Computed values

zinc-blende InAs, interstitial copper atom, charge state +1 by r2SCAN -> interatomic separation r(Cu-As) for the 3 As atoms closest to Cu 2.49 angstrom, interatomic separation r(Cu-In) for the 3 In atoms closest to Cu 2.78 angstrom
zinc-blende GaAs [F-43m], interstitial Cu, charge +1 by PBEsol (remark: rough, as it relaxed to another structure than r2SCAN's; that move may be an artifact of one k-point) -> interatomic separation r(Cu-As) for the 4 As atoms closest to Cu 2.51 angstrom, interatomic separation r(Cu-Ga) for the 6 Ga atoms closest to Cu 2.88 angstrom